First-principles data

Within DFT-r2SCAN, a Mg–C defect pair (Mg_{Si}–C_{Si}) in β-Si3N4 (charge -1, C1 symmetry, local vibrational mode: the 2nd highest of 3 found about its light atoms) (remark: further local modes may be missing) is found to have a harmonic frequency ω of 1207 1/cm, a harmonic LVM frequency (defect carbon as ¹³C instead of ¹²C) of 1186 1/cm and a harmonic wavenumber after ¹⁴N → ¹⁵N isotope substitution at an N site 1.40 Å from the defect C atom of 1202 1/cm.

Within DFT (LDA), SrTiO3 perovskite with 1 Zn on Ti sites and 1 oxygen vacancy per 4 f.u. (most stable configuration found, fully relaxed, monoclinic Cm, pseudocubic a ≤ b ≤ c) (remark: not checked against measurements) is found to have a cell length a of 3.850 Å, a b-axis lattice constant of 3.881 Å, a c-axis length of 3.894 Å, a cell volume per formula unit of 58.18 Å³, an average inter-octahedral bond angle at the shared anions of 166.7 ° and a largest departure of a unit-cell angle from 90° of 0.6 °.

Within DLPNO-CCSD(T)/CBS//B3LYP-D4 plus ωB97M-V/SMD solvation, the aqueous cleavage of the Ti-N bond of TiF3-NH2 (a cluster model of the oxidised surface of a nitride of Ti) by F⁻ (3 further explicit waters, etchant at 1 mol/L, a path on which the metal first binds the new group) (remark: this method missed its lab check; the metal has fewer neighbors than in many solids, so may react far more easily than its film; the metal may hold too few waters; ωB97M-V's barriers on metals are below measured ones) is found to have a Gibbs energy of activation at 25 °C taken as the largest increase from the reactants or any preceding minimum of 48.5 kJ mol⁻¹ and a log10 of the per-bond transition state theory rate in s⁻¹ at 25 °C in 1 M etchant of 4.3.

The band of the antisymmetric Ge-H stretch of GeH3 bonded to Ge (2 modes per cell) at the reacting site after the step GeH4(g) → GeH3* + H* (at neighbouring atoms of two dimers in one row (bare Si and bare Ge)) on clean Si(001)-2×1 (2.4 nm² cell) was studied in DFT-PBEsol (remark: not checked against measurements; the product may have lower forms), where its IR intensity per cell with the field normal to the surface equals 4.4 km/mol.